Calculated properties

| formula | symmetry | system | theory | remark | result |
|---|---|---|---|---|---|
| AlB2-type B2Zr | - | under uniaxial strain of -2% in the [1-100] direction | HSE06 | - | density of electronic states g(E) within roughly 0.2 eV on either side of the Fermi level 0.080 states/eV per atom; E(ε) − E(0) 7.761 meV/atom; applied uniaxial stress (σ > 0 for tension) -12.36 GPa |
| FeInNV2 | P4/mmm | cell parameters taken from FeCo2InN | rMGGAC | - | density of electronic states g(E) within roughly 0.2 eV on either side of the Fermi level 0.611 states/eV per atom; spin polarisation of the electronic states near the Fermi level -35.50 %; largest on-site spin moment 2.246 μ_B |
| Cu4InSbSn2 | Pmm2 | - | r²SCAN | - | density of electronic states g(E) within roughly 0.2 eV on either side of the Fermi level 0.322 states/eV per atom |
| Pd8Te | I4/mmm | - | HSE06 | - | density of electronic states g(E) within roughly 0.2 eV on either side of the Fermi level 0.614 states/eV per atom |
| AuNb4 | Fmmm | - | r²SCAN | - | density of electronic states g(E) within roughly 0.2 eV on either side of the Fermi level 0.880 states/eV per atom |
| Cr3C2 | Cmcm | - | r²SCAN | - | density of electronic states g(E) within roughly 0.2 eV on either side of the Fermi level 0.673 states/eV per atom |
| Ge2Ir2U | I4/mmm | (001)-plane biaxial strain: +3% | PBEsol | not the ground state | density of electronic states g(E) within roughly 0.2 eV on either side of the Fermi level 1.934 states/eV per atom; spin polarisation of the electronic states near the Fermi level 72.52 %; largest on-site spin moment 2.068 μ_B; E(ε) − E(0) 27.32 meV/atom; half-trace of the in-plane stress tensor (compression negative) 8.084 GPa |
| FeIrSi2Y | I-4m2 | (001)-plane biaxial strain: +1% | HISS+SOC | - | density of electronic states g(E) within roughly 0.2 eV on either side of the Fermi level 0.258 states/eV per atom; E(ε) − E(0) 3.519 meV/atom; half-trace of the in-plane stress tensor (compression negative) 3.616 GPa |